Calculated properties

RPBE//r2SCAN+rVV10 gives the reaction O-W(NtBu)2(NMe2)* + NH3 → O-W(NtBu)2(NH2)* + HNMe2 (co-reactant's ligand exchange; following O-H* + W(NtBu)2(NMe2)2 → O-W(NtBu)2(NMe2)* + HNMe2; the grafted W is bonded to one O of the surface) on low-cristobalite SiO₂(101) carrying 4.9 single (Q³) SiOH groups per 100 Å² (1.63 nm² cell) (remark: not checked against measurements) an initial-state adsorption energy ΔE_ads (negative if energetically favourable) of -0.35 eV, an energy of reaction ΔE_r (reactants and products both separated) of 0.12 eV, a net energy change from isolated reactants to isolated products at the most favorable site examined of 0.00 eV, a ΔE_rxn from separated reactants to products still adsorbed on the surface of 0.91 eV and an energy change on desorption of the product molecule (adsorbed → gas) of -0.79 eV.

HSE06-D3(BJ)//r2SCAN+rVV10 with a CCSD(T) cluster correction gives the reaction GeH3SiH3(g) + H* → SiH3* + GeH4(g) (exchange with a surface group; the molecule's Si atom gives one of its own H atoms to the leaving group, and takes the surface's) at a surface Si atom on Si(001)-2×1 with H termination (2.36 nm² cell) (remark: not checked against measurements) an initial-state adsorption energy ΔE_ads (negative if energetically favourable) of -0.50 eV, an energy of reaction ΔE_r (reactants and products both separated) of -0.24 eV, a ΔE_rxn from separated reactants to products still adsorbed on the surface of -0.41 eV and an energy change on desorption of the product molecule (adsorbed → gas) of 0.17 eV.

HSE06-D3(BJ)//r2SCAN+rVV10 predicts that the etch step CF3I(g) → CF3 (on 1 Ge) + I (on 1 Ge) (CF3I breaking its C-I bond) on bare Ge(111), with adatoms and rest atoms (2×2) (1.66 nm² cell) (remark: not checked against measurements) has a binding energy of the reactant to the surface (negative if bound) of -0.50 eV and a reaction energy from separated reactants to product of -2.27 eV.